{"compound": "tetragonal Ru8W", "space_group": "No. 139", "method": "PET-OMat-S (machine-learned potential)", "isotropic shear modulus μ (Hill approximation) [GPa]": 150.2, "E_VRH [GPa]": 383.7, "elastic stiffness constant C11 [GPa]": 528.9, "elastic stiffness constant C12 [GPa]": 108.7, "elastic stiffness constant C13 [GPa]": 227.1, "elastic stiffness constant C33 [GPa]": 406.3}
{"compound": "cubic Co5Zr", "space_group": "No. 216", "method": "MACE-MPA-0 (machine-learned potential)", "isotropic shear modulus μ (Hill approximation) [GPa]": 66.62, "E_VRH [GPa]": 178.3, "elastic stiffness constant C11 [GPa]": 262.7, "elastic stiffness constant C12 [GPa]": 144.3, "elastic stiffness constant C44 [GPa]": 72.11, "ν_VRH": 0.338}
{"compound": "trigonal Ca2O3Zn", "space_group": "No. 164", "method": "rigid-ion Morse (force field)", "isotropic shear modulus μ (Hill approximation) [GPa]": 54.51, "E_VRH [GPa]": 143.7, "elastic stiffness constant C11 [GPa]": 178.8, "elastic stiffness constant C12 [GPa]": 112.0, "elastic stiffness constant C13 [GPa]": 92.95, "elastic stiffness constant C33 [GPa]": 232.9}
{"compound": "monoclinic AgCoCu6", "space_group": "No. 10", "method": "EAM (force field)", "isotropic shear modulus μ (Hill approximation) [GPa]": 28.55, "E_VRH [GPa]": 79.49, "ν_VRH": 0.392, "aggregate compressional wave velocity V_P [km/s]": 4.223, "polycrystalline transverse sound velocity [km/s]": 1.778, "Debye temperature from elastic constants [K]": 257.3}
{"compound": "monoclinic NbS4Ta2", "space_group": "No. 6", "method": "PET-MAD-S 1.6 (machine-learned potential)", "isotropic shear modulus μ (Hill approximation) [GPa]": 60.27, "E_VRH [GPa]": 148.3, "ν_VRH": 0.230, "aggregate compressional wave velocity V_P [km/s]": 4.889, "polycrystalline transverse sound velocity [km/s]": 2.895, "Debye temperature from elastic constants [K]": 356.3}
{"compound": "tetragonal NbRe4W2", "space_group": "No. 107", "method": "PET-OMat-S (machine-learned potential)", "isotropic shear modulus μ (Hill approximation) [GPa]": 111.8, "E_VRH [GPa]": 297.0, "elastic stiffness constant C11 [GPa]": 415.1, "elastic stiffness constant C12 [GPa]": 225.1, "elastic stiffness constant C13 [GPa]": 231.1, "elastic stiffness constant C33 [GPa]": 388.5}
{"compound": "trigonal Al4AsGa2Sb5", "space_group": "No. 156", "method": "PET-OMAD-S (machine-learned potential)", "isotropic shear modulus μ (Hill approximation) [GPa]": 28.64, "E_VRH [GPa]": 72.65, "elastic stiffness constant C11 [GPa]": 95.53, "elastic stiffness constant C12 [GPa]": 32.72, "elastic stiffness constant C13 [GPa]": 28.04, "elastic stiffness constant C33 [GPa]": 101.7}
{"compound": "monoclinic Al2S4Te", "space_group": "No. 12", "system": "with the lattice vectors of In2TeS4", "method": "BEEF-vdW", "isotropic shear modulus μ (Hill approximation) [GPa]": 7.28, "E_VRH [GPa]": 16.04, "ν_VRH": 0.101}
{"compound": "tetragonal Mo5NbW4", "space_group": "No. 123", "method": "PET-OMat-S (machine-learned potential)", "isotropic shear modulus μ (Hill approximation) [GPa]": 121.0, "E_VRH [GPa]": 314.2, "elastic stiffness constant C11 [GPa]": 454.1, "elastic stiffness constant C12 [GPa]": 165.5, "elastic stiffness constant C13 [GPa]": 163.0, "elastic stiffness constant C33 [GPa]": 449.1}
{"compound": "tetragonal PbSe5Sn4", "space_group": "No. 87", "method": "PET-OMat-S (machine-learned potential)", "isotropic shear modulus μ (Hill approximation) [GPa]": 22.05, "E_VRH [GPa]": 57.11, "ν_VRH": 0.295, "aggregate compressional wave velocity V_P [km/s]": 3.462, "polycrystalline transverse sound velocity [km/s]": 1.867, "Debye temperature from elastic constants [K]": 203.7}
{"compound": "tetragonal AlBiGa2N4", "space_group": "No. 82", "method": "SevenNet-l3i5 (machine-learned potential)", "remark": "doubtful: the cell is unstable against strain in DFT", "isotropic shear modulus μ (Hill approximation) [GPa]": 45.20, "E_VRH [GPa]": 123.2, "elastic stiffness constant C11 [GPa]": 210.4, "elastic stiffness constant C12 [GPa]": 125.1, "elastic stiffness constant C13 [GPa]": 124.9, "elastic stiffness constant C33 [GPa]": 182.7}
{"compound": "Sr6CTeCl6", "space_group": "P4/mmm", "method": "PBEsol", "isotropic shear modulus μ (Hill approximation) [GPa]": 19.56, "E_VRH [GPa]": 49.38, "elastic stiffness constant C11 [GPa]": 83.67, "elastic stiffness constant C12 [GPa]": 8.99, "elastic stiffness constant C13 [GPa]": 10.57, "elastic stiffness constant C33 [GPa]": 83.59}
{"compound": "hexagonal GaRuV", "space_group": "No. 194", "system": "with the lattice vectors of VNiGa", "method": "PET-OMat-S (machine-learned potential)", "isotropic shear modulus μ (Hill approximation) [GPa]": 40.63, "E_VRH [GPa]": 116.5, "elastic stiffness constant C11 [GPa]": 460.3, "elastic stiffness constant C12 [GPa]": 313.7, "elastic stiffness constant C13 [GPa]": 152.1, "elastic stiffness constant C33 [GPa]": 474.9}
{"compound": "cubic BaBiCsHg", "space_group": "No. 216", "method": "PET-MAD-S 1.6 (machine-learned potential)", "isotropic shear modulus μ (Hill approximation) [GPa]": 10.14, "E_VRH [GPa]": 26.36, "elastic stiffness constant C11 [GPa]": 32.37, "elastic stiffness constant C12 [GPa]": 16.82, "elastic stiffness constant C44 [GPa]": 12.11, "ν_VRH": 0.300}
{"compound": "tetragonal CrRu5Si4", "space_group": "No. 123", "method": "PET-OMat-S (machine-learned potential)", "remark": "not the ground state", "isotropic shear modulus μ (Hill approximation) [GPa]": 116.6, "E_VRH [GPa]": 300.6, "elastic stiffness constant C11 [GPa]": 431.3, "elastic stiffness constant C12 [GPa]": 112.3, "elastic stiffness constant C13 [GPa]": 154.4, "elastic stiffness constant C33 [GPa]": 432.9}
{"compound": "orthorhombic Al4Co2NiPt", "space_group": "No. 25", "method": "HSE06", "remark": "doubtful", "isotropic shear modulus μ (Hill approximation) [GPa]": 91.79, "E_VRH [GPa]": 232.5, "ν_VRH": 0.267, "aggregate compressional wave velocity V_P [km/s]": 6.019, "polycrystalline transverse sound velocity [km/s]": 3.396, "Debye temperature from elastic constants [K]": 484.5}